Computed values

At the r2SCAN+rVV10 level, CaK₂CsBr₅ [Immm] shows a distance to the next valence band of 0.00 eV.

At the DFT-r2SCAN level, Nb₂TaZr [P4/mmm] shows a states at the Fermi level of 1.55 per eV per atom.